Crystal; Symmetry; Case; Functional; Remark; Result
amorphous-phase InGaZnO₄; -; "O atom (bonded to 2 Ga and 1 Zn; 2.66 Å from the defect) at interstitial H (charge -1; as H on metal; nearest metals Zn at 1.6 Å, In at 2.0 Å, Zn at 2.5 Å, Zn at 2.5 Å and Ga at 3.0 Å)"; DFT (r2SCAN); "such values missed their lab check; a learned potential made the glass; usually not the lowest form at this charge"; "nuclear quadrupole coupling constant C_Q of ¹⁷O 4.20 MHz; asymmetry parameter η of the electric field gradient tensor 0.84"
the gas-phase dissociation Zn(SiCl3)Cl → Zn(SiCl3) + Cl; -; -; r2SCAN-D4//ωB97X-D3(BJ); not checked against measurements; bond dissociation energy at 0 K 4.47 eV
[Mg(C₂H₆O₇P₂)(H₂O)₄]⁰(aq); -; "octahedral, singlet, ligand bound by 2 phosphoryl O, protonated at alcohol O and phosphoryl O ×2; ligand, in any protonation state: 1-hydroxyethane-1,1-diphosphonate"; ωB97M-V/SMD//B3LYP-D4 with 12 explicit outer waters; -; intrinsic atomic orbital charge summed over the explicit outer waters -0.04 e
a-InZnO (In:Zn = 1:1); -; "H atom (of a hydroxyl; nearest O at 0.971 and 2.27 Å; its O has In at 2.24 Å (which has 5 O), In at 2.31 Å (5 O), In at 2.52 Å (6 O)) at interstitial H (charge -1; as a hydroxyl; nearest metals In at 2.7 Å, In at 2.7 Å, In at 2.9 Å, In at 3.1 Å and Zn at 3.1 Å)"; DFT (r2SCAN); "such values missed their lab check, which had only other elements; a learned potential made the glass; it may ionize in a larger cell; metals trap two of the electrons, and in HSE06 such forms are almost never as stable as charge +1; includes a lasting rearrangement of the glass"; "²H C_Q 0.288 MHz; asymmetry parameter η of the electric field gradient tensor 0.04"
pristine mixed-dimer-terminated InP(001)-2×4; -; neutral Ga atom on In's site, 2.77 nm² cell; HSE06-D3(BJ)//r2SCAN+rVV10; r2SCAN+rVV10 missed its lab check; "total-energy difference E_surface layer − E_6th layer 0.33 eV; segregation energy from the sixth atomic layer to the second atomic layer (a fourfold site next to one cation) (negative if favourable) 0.17 eV; segregation energy from the sixth atomic layer to the second atomic layer (a fourfold site next to two cations) (negative if favourable) 0.25 eV; segregation energy from the sixth atomic layer to the second atomic layer (a threefold site next to one cation) (negative if favourable) 0.21 eV; segregation energy from layer 6 to layer 4, negative if favorable -0.07 eV"
ZnMe2 adsorbed on bare Si(100), with buckled dimers (p(2×2)); -; coverage 0.85 per nm², reacted: split into ZnCH3 (on Si) and CH3 (on Si), 1 Zn-C bond opened; r2SCAN+rVV10; -; "q_Bader(adsorbate), summed over its original atoms -0.51 e; change in vacuum level on adsorption -0.38 eV"
O vacancy in an Ru(0001)/amorphous SiO₂/Ru(0001) stack with 1.1 more O per nm²; -; 6.4 Å from the electrode's outer plane at interface 2, in the amorphous SiO2, at a site bonded to 2 Si, 10.5×10¹³ per cm²; DFT (r2SCAN); "one site in one model; not checked against measurements"; "E_f at the electrode's E_F (O₂ molecule reference) 5.71 eV; O scavenging energy with the electrode interior taking up this site's O interstitially (negative = energy gain) 6.66 eV; relocation energy of oxygen from this site to the nearest interface (negative if favorable) 2.69 eV"
Sc(Me-amd)3 adsorbed on Al/Sc-terminated Al3Sc(111); -; Me-amd: N,N'-dimethylacetamidinate; rev-vdW-DF2; -; "ΔZPVE on adsorption 0.09 eV; adsorbate net charge from Bader charge analysis -0.50 e; adsorption-induced work function change at a coverage of one adsorbate per 2.03 nm² -1.37 eV; harmonic ν_max of the adsorbate 3082 cm^-1"
clean (110) facet of Mo; -; 1,2,4-triazole adsorbed, 1.12 nm² cell, gas at 10 Pa; transition-state theory on optB88-vdW//r2SCAN+rVV10; not checked against measurements; log10 of the equilibrium fractional coverage of the molecular (non-dissociated) precursor state at 250 °C, ignoring its reactions 0.0
cubic C; Fd-3m, cubic; 30-degree Shockley partial, Burgers vector 1/6⟨112⟩, line along ⟨110⟩, glide plane (111), core structure: glide set, with its core atoms paired along the line, dipole array with cores 11 Å apart; DFT (r2SCAN); the same calculation in HSE06 missed its lab check; "E_HOMO − E_VBM(bulk), with bulk E_g = 4.38 eV 0.07 eV; lowest unoccupied level relative to the bulk VBM (bulk band gap 4.38 eV) 4.16 eV"
the gas-phase dissociation WO2H(OiPr)⁻ → WO2H + OiPr⁻; -; -; ωB97M-V//ωB97X-D3(BJ); not checked against measurements; fragmentation energy at 0 K 4.64 eV
wurtzite GaN with Be on 18.8% of the cation sites and compensating vacancies on 6.25% of the N sites; -; stress-free, one quasi-random Ga39Be9N45 cell, uniform polarization reversal through the layered hexagonal structure; DFT (LDA); not checked against measurements; "ferroelectric switching energy barrier 400.1 meV per formula unit; energy of the switched state relative to the initial state, with the dopant sites unchanged 26.2 meV per formula unit; c-axis spontaneous polarization, half the polarization change on switching 128.0 μC/cm²"